{"formula": "bare Rh(111) surface", "case": "surface Rh atom (bonded to 9 Rh, and to S of the adsorbate; 0.1 Å above the adsorbate-free surface's top heavy atom; one of 2 alike) beside intact adsorbed BuSH, surface coverage 1.01 nm⁻²", "xc": "r2SCAN on r2SCAN+rVV10 geometries", "remark": "at best metastable, as a reacted form is lower", "Rh Bader charge (ground state) [e]": -0.01, "Bader atomic charge q(Rh) in the core-hole final state, hole charge counted [e]": -0.11}
{"formula": "non-crystalline Al3O3N", "case": "one Ar atom, most favorable site in one cell, center to nearest glass atom 2.48 Å before insertion, shortest contact after insertion 2.71 Å for Ar–O", "xc": "PBE0-D3(BJ) on r2SCAN+rVV10 geometries", "remark": "not checked against measurements; a learned potential made the glass", "E_sol (vs. free gas, < 0 if bound) [eV]": 0.97}
{"formula": "Ge", "case": "H interstitial (H_i), q = -1, without phonon-carrier scattering", "xc": "HSE06 (partly with r2SCAN force constants) + T-matrix and Boltzmann transport", "remark": "the same calculation in r2SCAN missed its lab check on dopants that give free carriers; from a small supercell, whose images affect the defect strongly", "lattice heat conductivity for 1 × 10¹⁷ defects per cubic centimetre at 300 K [W/(m K)]": 66.5, "κL at 300 K with 1 × 10¹⁸ defects/cm³ [W/(m K)]": 66.1, "κL at 300 K with 1 × 10¹⁹ defects/cm³ [W/(m K)]": 62.7, "κph (T = 300 K, N_def = 1 × 10²⁰ cm⁻³) [W/(m K)]": 47.7, "kL (300 K, defect conc. 1e21 cm⁻³) [W/(m K)]": 23.5}
{"formula": "gas-phase reaction BiH2(NHMe) → BiH + MeNH2", "xc": "transition-state theory on r2SCAN-D4//PBE0-D3(BJ)", "remark": "not checked against measurements; the products need a change of spin", "log10 of the high-pressure-limit rate constant in s⁻¹ at 200 °C": -2.0, "log10 of the high-pressure-limit rate constant in s⁻¹ at 300 °C": 0.7, "log10 of the high-pressure-limit rate constant in s⁻¹ at 400 °C": 2.6}